LDA gives orthorhombic NiGe in Pnma, orthorhombic (+3.38% shear strain between [001] and [010]) an energy relative to the unstrained structure of 4.296 meV/atom and a τ of 3.112 GPa.
PET-OMat-S (machine-learned potential) gives Zr₂TiMoSi₈ in P2, monoclinic (remark: without LO-TO splitting) a highest-frequency Γ mode without LO–TO splitting of 401 cm^-1.
PBE predicts that Mo2C in Fd-3m (remark: doubtful: it includes the strain energy of another functional's geometry) has a formation enthalpy of -0.1 eV per atom. In the lab, Mo2C (phase not stated) shows a formation enthalpy of -10.9 kcal/mol (298 K).
MACE-MPA-0 (machine-learned potential) gives MgSnO₂ in P6̄m2, hexagonal a mean atomic volume of 15 A^3/atom.
PBEsol0 predicts that LiC in Immm, orthorhombic has a theoretical direct gap E_g,dir of 5.362 eV.
vdW-DF-cx predicts that fluorite TiO₂ has a theoretical E_gap of 1.1 eV. In the lab, TiO2 (phase not stated) shows a band gap of 3.05 eV (at T above 800 K).
CHGNet 0.3.0 (machine-learned potential) gives In3GaN4 in P3m1 (+3.6% biaxial strain in the (10-10) plane, other dimensions held) an energy relative to the unstrained structure of 28.72 meV/atom and an average in-plane stress (tensile positive) of 7.729 GPa.
r²SCAN+D3(BJ)-ATM predicts that K2TaNbO6 in Fm-3m has a lowest optical-branch frequency at the BZ center (negative for an imaginary mode) of -127.7 cm^-1, an ε_∞ (isotropic average) of 5.296, a static refractive index n(0) averaged over directions of 2.301 and a birefringence Δn (n_e − n_o) of 0.000. Measurements on KTa0.5Nb0.5O3 (alloy) find a refractive index of 2.275 (film, at 488 nm).